Calculated properties

| compound | case | functional | remark | result |
|---|---|---|---|---|
| rock-salt MgO with 4 Be for Mg in 16 formula units | one quasi-random cell, (001) film clamped to the lattice of TiN, space group P1, pseudocubic axes a ≤ b | DFT-LDA | not checked against measurements; the film keeps a shear from its dopants' order | unit-cell dimension a 4.164 Å; lattice constant b 4.166 Å; lattice parameter c 4.109 Å |
| sphalerite-structure ZnS:Ca (4.17 at.% of cations) | zero stress, one Zn₄₆Ca₂S₄₈ special quasirandom structure (SQS) | DFT-LDA | not checked against measurements | a-axis length 5.331 Å |
| zinc blende GaN co-doped with 8.33% Li and 8.33% P on the cation sites | zero stress, one Ga₄₀Li₄P₄N₄₈ special quasirandom structure (SQS) | DFT-LDA | not checked against measurements | a-axis length 4.420 Å |
| zinc blende Al₀.₇₅Sc₀.₂₅N co-doped with 2.08% Mg and 2.08% Zr on the cation sites | zero stress, one Al₃₄Sc₁₂ZrMgN₄₈ special quasirandom structure (SQS) | r2SCAN meta-GGA | not checked against measurements | a-axis length 4.516 Å |
| Cd-doped rock-salt MgO (4 Cd replacing Mg in 16 formula units) | SQS, no configurational averaging, zero stress, space group: P1, pseudocubic axes: a ≤ b ≤ c | DFT (PBEsol) | not checked against measurements | unit-cell dimension a 4.355 Å; lattice constant b 4.356 Å; lattice parameter c 4.364 Å; volume per f.u. 20.70 Å3; largest absolute difference between a cell angle and 90° 0.4 degrees |
| rock salt GaN with Li on 16.7% of the cation sites and Nb on 16.7% of the cation sites | stress-free, one quasi-random Ga32Li8Nb8N48 cell | r2SCAN meta-GGA | not checked against measurements | a-axis length 4.283 Å |
| perovskite CaTiO₃ where K substitutes for 2 Ca and Nb substitutes for 2 Ti, per 8 formula units | 1 SQS, stress = 0, SG Cc, pseudocubic a ≤ b ≤ c | DFT-LDA | not checked against measurements | unit-cell dimension a 3.816 Å; lattice constant b 3.816 Å; lattice parameter c 3.839 Å; volume per f.u. 55.90 Å3 |
| wurtzite AlN alloyed with Fe at 25% of the cation sites | zero stress, one Al₃₆Fe₁₂N₄₈ special quasirandom structure (SQS) | HSE06 hybrid DFT | not checked against measurements; an electronic state is unsure | a-axis length 3.143 Å; lattice constant c 5.018 Å |
| perovskite CaTiO3 with 1 Nd for Ca and 1 Al for Ti in 8 formula units | one quasi-random cell, stress-free, space group P1, pseudocubic axes a ≤ b ≤ c | DFT (PBEsol) | not checked against measurements | unit-cell dimension a 3.794 Å; lattice constant b 3.799 Å; lattice parameter c 3.809 Å; volume per f.u. 54.90 Å3 |
| rock salt AlN with Sr on 8.33% of the cation sites and Ti on 8.33% of the cation sites | stress-free, one quasi-random Al40Sr4Ti4N48 cell | r2SCAN+rVV10 | not checked against measurements | a-axis length 4.190 Å |
| rock salt AlN with Ca on 6.25% of the cation sites and compensating vacancies on 2.08% of the N sites | stress-free, one quasi-random Al45Ca3N47 cell | DFT (PBEsol) | not checked against measurements | a-axis length 4.109 Å |
| hafnium- and carbon-doped cubic rocksalt Al₀.₆₇Sc₀.₃₃N (8.33% of cation sites and 8.33% of anion sites, respectively) | zero stress, one Al₂₈Sc₁₆Hf₄C₄N₄₄ special quasirandom structure (SQS) | DFT-LDA | not checked against measurements | a-axis length 4.240 Å |